First-principles data

## orthorhombic potassium lithium protactinium sulfide KLiPaS3 in Cmcm, no. 63
DFT-r2SCAN results
E_above_hull: 0.0 meV per atom
cohesive energy (E_coh): 4.73 eV per atom
D_calc: 4.11 g/cm³
spin-orbit-corrected formation energy per atom: -1.781 eV per atom

## orthorhombic potassium copper phosphate in Pbca, no. 61
r2SCAN+U results
E_above_hull: 0.0 meV per atom
D_calc: 3.21 g/cm³